Formula, Space group, Theory, Energy of mixing from LuVO4 and BiVO4 in the I41/a structure [meV/atom]
Bi1 Lu1 O8 V2, I-4, DFT (r2SCAN), 7.458